First-principles data

1. Sr5Zn6As8 [C2/m]: DFT-r2SCAN density 5.30 g/cm³, energy above competing phases 1 meV/atom, cohesive energy 3.06 eV/atom
2. Cu₆Pd [#166], (101̄7) surface plane: DFT-r2SCAN work function 4.7 eV
3. CaPt2Al2 [P4/nmm], (001) surface: the study of adsorption in HSE06 (starting from r²SCAN's structures) adsorption energy of CO by HSE06 -0.99 eV
4. InHf₂N [#194], point defect Heᵢ: DFT-r2SCAN binding energy of one added He atom -3.11 eV, volume that one added He atom takes up 5.6 Å³, change of the cell's net moment with one He atom added 0.00 μB
5. GaMnGe [#129]: DFT-r2SCAN formation energy -0.1 eV per atom
6. Al₁₆Ga₁₆SbAs₃₁ [#42]: r²SCANh formation energy -0.6 eV per atom
7. ordered Mg₀.₅Zn₀.₅O [#33]: r²SCAN+rVV10 density 4.31 g/cm³, energy above competing phases 63 meV/atom, cohesive energy 4.58 eV/atom
8. Ti₆N [#162]: r²SCAN+rVV10 elongation of the equilibrium shape 1.19, flatness of the equilibrium shape 1, share of the equilibrium shape on its main form of face 37 %, mean surface energy of the equilibrium shape 2.383 J/m², formation energy of a 5 nm particle -0.337 eV per atom, sphericity of the equilibrium shape 0.95